RPBE//rev-vdW-DF2 gives the elementary step CH₃OH* + * → CH₃* + OH* on Ru(0001) (remark: not checked against measurements) a reaction energy with each species adsorbed separately of -0.56 eV.